Calculations on GdGaTeO6 in P-31c, #163 with DFT-PBE yield a ΔHf of -1.98 eV/atom. Calculations on the titanium carbide Ti3C in P-3m1, #164 with DFT-PBE yield a ΔHf of -0.44 eV/atom. Calculations on wurtzite ZnTe in P63mc, #186 with DFT-r2SCAN yield a ΔHf of -0.56 eV/atom. As measured, ZnTe (F-43m) has a formation enthalpy of -30 kcal/mol (298 K). Calculations on KRhF4 in Cmcm with DFT-r2SCAN yield a ΔHf of -2.24 eV/atom. Calculations on the cobalt iron oxide Co3FeO4 in I222, #23 with r2SCAN+U yield a ΔHf of -1.26 eV/atom. With DFT-r2SCAN, we obtain for intermetallic TiFe6Al6 in Immm, #71 a ΔHf of -0.29 eV/atom. With r2SCAN+rVV10, we obtain for 6R-TaS2 a ΔHf of -1.20 eV/atom. In experiments on TaS2 (phase not stated), the formation enthalpy is -354 kJ/mol, or -1.223 eV/atom (298.15 K). Calculations on the cesium manganese chromium oxide Cs2MnCrO4 in I-4, #82 with DFT-PBE yield a ΔHf of -1.68 eV/atom. With DFT-r2SCAN, we obtain for the gadolinium tantalum vanadium oxide GdTaVO6 in P21, #4 a ΔHf of -3.15 eV/atom. Calculations on the cobalt nickel phosphide Co2Ni2P in P4/nmm, #129 with DFT-r2SCAN yield a ΔHf of -0.17 eV/atom. With DFT-r2SCAN, we obtain for intermetallic Hf3Co4Cu2Al3 in P-3m1, #164 a ΔHf of -0.48 eV/atom. With DFT-HSE06, we obtain for the strontium tantalum oxide SrTa2O6 in P4/mmm, #123 a ΔHf of -3.10 eV/atom.